[HSE] CsRbCuAs [P21/m]: calculated bandgap energy = 1.6 eV